## SiH2(NHtBu)2 adsorbed on GaN(0001), with NH2 on three in four of the top Ga atoms and NH3 on the rest, coverage 0.95 per nm², intact
r²SCAN+rVV10 results
remark: not checked against measurements; the slab has an unscreened polarization field
E_slab+ads − E_slab − E_ads,free: -0.78 eV

## monoclinic HfO2 (P21/c), Mg on Hf's site next to interstitial Li, charge 0, spin 1/2, about C1 symmetry, nucleus: O with 1 Li at 2.01 Å, 2 Hf at 2.03 to 2.13 Å and 1 Mg at 2.07 Å, 2.68 Å from the atom with the most spin
DFT-HSE06 results
remark: this charge is never the stable one
isotropic ¹⁷O HFCC: -7.72 MHz
anisotropic ¹⁷O hyperfine coupling constant b (A∥ = a + 2b): -6.34 MHz
atomic spin population (Voronoi partitioning): 0.036 electrons
site-projected net spin of s character (PAW sphere): 0.001 electrons
p-orbital spin population in the atom's PAW sphere: 0.032 electrons

## a-InGaO (In:Ga = 1:2), O atom (bonded to 1 In and 3 Ga; 2.70 Å from the defect) at an O vacancy holding one H (charge -1; as H on metal; the missing O was bonded to 3 Ga; nearest metals Ga at 1.9 Å, Ga at 2.2 Å, Ga at 2.5 Å, Ga at 2.5 Å and Ga at 2.9 Å)
DFT-r2SCAN results
remark: not checked against measurements; a learned potential made the glass; metals trap two of the electrons, and in HSE06 such forms are almost never as stable as charge +1; includes a lasting rearrangement of the glass; without the cell's charged background, about 0.2 eV higher per unit of positive charge; with the core hole its sign may differ
O 1s binding energy shift in the initial-state approximation, relative to the O mean in the pristine film: 0.59 eV
O 1s binding energy shift without final-state effects, relative to the same atom in the absence of the defect: -0.17 eV

## 4H-silicon carbide, N_C-As_Si, charge-state-specific ground-state geometry
DFT-r2SCAN results
remark: not checked against measurements
P_min (q = +1, EF at VBM), lowest principal value of the elastic dipole tensor Pij (P > 0 for expansion): -2.8 eV
intermediate principal double-force moment of the defect (elastic dipole, positive = expansive), charge +1, Fermi level at the top of the valence band: 2.2 eV
largest principal value of the elastic dipole tensor in charge state +1 with the Fermi level at the VBM (positive for lattice expansion): 14.6 eV

## aqueous cleavage of the In-O bond of In(OH)2(H2O)-OGa(OH)2(H2O) (a cluster model of an oxide of In, Ga, Zn or Sn, such as IGZO or ITO) by H2O2 (keeping its O-O bond), explicit solvation by 3 further H2O, 1 mol dm⁻³ etchant, mechanism in which the metal first coordinates the new ligand
LC-ωPBE-D3(BJ)/SMD//B3LYP-D4 results
remark: this method missed its lab check; includes the metal's uptake of water; the metal may hold too few waters; forms with a further bridge, which can be much lower, were left out
Gibbs free energy of the product complex relative to the separated reactants at 25 °C: -19.0 kJ mol⁻¹

## titania (#136), rutile-type, [100] uniaxial tension, all other stress components relaxed
DFT-r2SCAN results
deformation energy ΔE at 1% strain in tension: 0.5 meV atom⁻¹

## aluminum nitride, Zn_Al-Y_Al, charge +1, spin 1, about C1 symmetry, nucleus: Zn with 4 N at 1.93 to 2.19 Å, part of the defect, 1.96 Å from the atom with the most spin
DD-PBE0 on HSE06 geometries results
eQV_zz/h (⁶⁷Zn): 41.4 MHz
atomic spin population (Voronoi partitioning): 0.071 electrons

## Al vacancy near the interface of pseudomorphic Al₀.₂₅Ga₀.₇₅N on GaN(0001), 6.1 Å from interface 2 into the Al₀.₂₅Ga₀.₇₅N facing the N-polar (0001̄) face of GaN, bonded to 4 N
HISS results
remark: one site in one model; the same calculation in HSE06 missed its lab check
Fermi level position above the GaN VBM where the stable charge state changes between 0 and -1: 1.61 eV
Fermi level position above the GaN VBM where the stable charge state changes between -1 and -2: 2.16 eV

## Ru(0001) surface with a monolayer of hydrogen adsorbed at fcc hollow sites, N atom (bonded to 2 C and Al, and to Ru of the surface; one of 2 alike) of intact adsorbed Al(NMe2)3, surface coverage 0.99 nm⁻²
r²SCAN ΔSCF on r²SCAN+rVV10 geometries results
remark: its lab check passed, but had no case like this; a bond of the surface opens
N 1s core-level binding energy (CLBE, Fermi-level reference, aligned to one measured peak): 397.71 eV

## the reaction SiH3Cl* → SiH2Cl* + H* on Si-terminated CoSi2(111) precovered with 5.4 Co per nm², 1.12 nm² cell
rev-vdW-DF2 results
remark: not checked against measurements; an adsorbed state may be short-lived; it may split as it lands
reaction energy for separately adsorbed reactants and products: -0.36 eV

## 2H-WSe₂ (P63/mmc) substitutionally doped with tin to 6.7×10²⁰ cm⁻³ (4.17% of the tungsten sites), bulk layered crystal, ordered array of neutral dopants, lattice fixed at undoped r2SCAN+rVV10, site symmetry -6m2, no SOC
LAK on r²SCAN+rVV10 geometries results
remark: not checked against measurements; another form is close in energy, and other methods may prefer it; the valence band edge is ill-defined
doping-induced shift of the lowest level of the split valence band edge (minority spin): -0.221 eV
spectral weight of the lowest-lying minority-spin level derived from the valence-band edge: 56 %
change in energy with doping of the next-to-lowest level split from the top of the valence band, for minority spin: 0.137 eV
spectral weight of the 2nd-lowest sublevel of the split VB edge for minority spin: 31 %

## the reaction Ni(dmap)2* → Ni(CH3N(CH3)CH2C(CH3)O)(dmap)* + H* on Al/Ni-terminated NiAl(110) precovered with 1.2 dmap per nm², 1.64 nm² cell, dmap: 1-dimethylamino-2-propoxide
harmonic transition-state theory on rev-vdW-DF2 results
remark: this method missed its lab check on clean surfaces' barriers; the layer has a lower arrangement that the search missed; the search may have missed a lower arrangement of the layer; any barrier to entering the layer is left out; may be too fast, as any rise to the separated fragments isn't counted
log10 of the reactive uptake coefficient at 300 °C, excluding site blocking by the layer: -1.8

## O monovacancy close to the am-Al₂O₃/beta-Ga₂O₃(2̄01) heterointerface, 1.1 Å into the amorphous Al2O3 from interface 1, at a site bonded to 3 Al, Fermi level at the VBM of β-Ga2O3, against O2 molecules
DFT-r2SCAN results
remark: one site in one model; not converged with the cell's size; a lower structure may be missing; not checked against measurements
formation energy (q = +2): 1.48 eV

## deprotonation of [Te(HO₂)(OH)₃] to [TeO(HO₂)(OH)₂]⁻ and H⁺ in aqueous solution, ligand, in any protonation state: peroxide
DLPNO-CCSD(T)/CBS//B3LYP-D4 plus ωB97M-V/SMD solvation with no outer waters and a literature proton hydration energy results
remark: the same calculation in ωB97M-V/SMD missed its lab check; the method's mean absolute error on like measurements is 4.4 log units
acidity constant pK_a at 25 °C: 7.4

## polar orthorhombic (Pca21) Hf0.5Zr0.5O2 with Er on 6.25% of the cation sites and compensating vacancies on 1.56% of the O sites, (111) film at 0% biaxial strain, one quasi-random Hf15Zr15Er2O63 cell, uniform polarization reversal with oxygen crossing the cation planes, through Pbcm
DFT-r2SCAN results
remark: the same calculation in r2SCAN+rVV10 missed its lab check; real films switch at far lower fields
forward intrinsic coercive field (maximum-slope estimate from the switching path): 18.3 MV/cm
ideal coercive field from the steepest point of the switching energy profile, backward: 17.3 MV/cm

## MFM capacitor at V = 0 (film: Pca21 Hf₀.₅Zr₀.₅O₂ (001), both electrodes: TaN (111) with Ta termination), ordered alloy slab spanning 8 cation planes, NaCl-structure TaN constrained to the film's in-plane lattice, one domain, abrupt interfaces, 1/2 extra hydrogen per outermost cation at the top interface, P referenced to cubic fluorite and pointing away from that interface
spin-polarized r²SCAN+rVV10 on geometries relaxed without spin results
remark: not checked against measurements; an electrode reconstructed in the reference capacitor; includes any change in the interface's reconstruction
ΔE relative to the stoichiometric interface, H₂ reference at 0 K, uncorrected: -0.66 eV per H added